{"formula": "orthorhombic Cu₂AgF₄", "sg": "Cmmm, #65", "xc": "DFT (PBEsol)", "density of states N(E) averaged over approximately EF ± 0.2 eV [states/eV per atom]": 0.568, "DOS spin polarization near EF [%]": -92.80, "largest local magnetic moment (spin contribution) [μB]": 0.403}